Calculated properties

| Formula | Space group | Method | Result |
|---|---|---|---|
| SrCu2Zn10 | Fmmm | r²SCAN | average partial charge on strontium by Bader partitioning 1.29 e; average partial charge on copper by Bader partitioning -0.27 e; average partial charge on zinc by Bader partitioning -0.08 e |
| AgAlSi2O6 | C2/c, monoclinic | r²SCAN | average partial charge on silver by Bader partitioning 0.68 e; average partial charge on aluminum by Bader partitioning 2.59 e; average partial charge on silicon by Bader partitioning 3.35 e; average partial charge on oxygen by Bader partitioning -1.66 e |
| La2Fe3Ni | R-3m | r²SCAN | average partial charge on lanthanum by Bader partitioning 1.00 e; average partial charge on iron by Bader partitioning -0.39 e; average partial charge on nickel by Bader partitioning -0.83 e |
| Ba2GaSn2 | Amm2 | r²SCAN | average partial charge on barium by Bader partitioning 1.21 e; average partial charge on gallium by Bader partitioning -0.56 e; average partial charge on tin by Bader partitioning -0.93 e |
| ScZrCoGe2 | C2/m, monoclinic | r²SCAN | average partial charge on scandium by Bader partitioning 1.54 e; average partial charge on zirconium by Bader partitioning 1.31 e; average partial charge on cobalt by Bader partitioning -0.52 e; average partial charge on germanium by Bader partitioning -1.17 e |
| Ba2PaAs3 | C2/m, monoclinic | r²SCAN+rVV10 | average partial charge on barium by Bader partitioning 1.32 e; average partial charge on protactinium by Bader partitioning 1.92 e; average partial charge on arsenic by Bader partitioning -1.52 e |
| Ca2PtSb2 | C2/m, monoclinic | r²SCAN+rVV10 | average partial charge on calcium by Bader partitioning 1.39 e; average partial charge on platinum by Bader partitioning -1.37 e; average partial charge on antimony by Bader partitioning -0.70 e |
| HgGaAlSe2S2 | C2, monoclinic | r²SCAN+rVV10 | average partial charge on mercury by Bader partitioning 0.51 e; average partial charge on gallium by Bader partitioning 1.21 e; average partial charge on aluminum by Bader partitioning 2.28 e; average partial charge on selenium by Bader partitioning -0.92 e; average partial charge on sulfur by Bader partitioning -1.08 e |
| C16H13ClOS | Cc, monoclinic | r²SCAN+rVV10 | average partial charge on carbon by Bader partitioning 0.02 e; average partial charge on hydrogen by Bader partitioning 0.08 e; average partial charge on oxygen by Bader partitioning -1.19 e; average partial charge on sulfur by Bader partitioning 0.11 e; average partial charge on chlorine by Bader partitioning -0.27 e |
| strontium hexahydroxocuprate(II) | P21/c, monoclinic | r²SCAN+U | average partial charge on strontium by Bader partitioning 1.66 e; average partial charge on copper by Bader partitioning 1.18 e; average partial charge on oxygen by Bader partitioning -1.32 e; average partial charge on hydrogen by Bader partitioning 0.57 e |
| ScPoI | Pmmn, orthorhombic | r²SCAN+rVV10 | average partial charge on scandium by Bader partitioning 1.68 e; average partial charge on polonium by Bader partitioning -1.04 e; average partial charge on iodine by Bader partitioning -0.64 e |
| Mg14BiSb | P-6m2, hexagonal | r²SCAN | average partial charge on bismuth by Bader partitioning -2.65 e; average partial charge on antimony by Bader partitioning -2.76 e |